DFT results

α-cristobalite SiO₂(101) surface with 4.9 single silanol groups per nm², band of the O-H stretch of weakly hydrogen-bonded OH bonded to Si (the higher in wavenumber of 2 such; 3 modes per cell) at the reacting site before the step O-H* + HfCp2Cl2 → O-Hf(C5H5)2Cl* + HCl, cell covering 1.6 square nanometres by GGA-PBEsol (remark: not checked against measurements; rough, from few k-points) => infrared intensity per cell, sum of the two in-plane polarizations 1200 km/mol